Calculated properties

Task: estimate the revTPSS result for cubic Zr6CdIn (F4132) (2 + 2 superlattice) (remark: doubtful: it includes the strain energy of another functional's geometry).
Answer: E_f -0.20 eV/atom

Task: estimate the DFT-r2SCAN result for monoclinic LaCl2I (P21/m).
Answer: E_f -2.52 eV/atom

Task: estimate the TM result for cubic Ti3Zn (Pm-3m) (remark: doubtful: it includes the strain energy of another functional's geometry).
Answer: E_f -0.11 eV/atom

Q: What does MACE-MPA-0 (machine-learned potential) give for cubic ordered Ni3Si0.5Ge0.5 (Fm-3m) (1 + 1 superlattice)?
A: The E_f is -0.35 eV/atom.

Task: estimate the DFT-PBEsol result for SrSb2 (P21/m).
Answer: E_f -0.70 eV/atom

Q: What does PET-OMat-S (machine-learned potential) give for monoclinic ordered Ba0.5Sr0.5Sb2 (Pm) (1 + 1 superlattice)?
A: The E_f is -0.69 eV/atom.

Q: What does DFT-r2SCAN give for cubic RhBiS (P213)?
A: The E_f is -0.49 eV/atom.

Task: estimate the rMS-RPBEl result for orthorhombic Cu4NiAg (Amm2) (remark: doubtful: it includes the strain energy of another functional's geometry).
Answer: E_f 0.09 eV/atom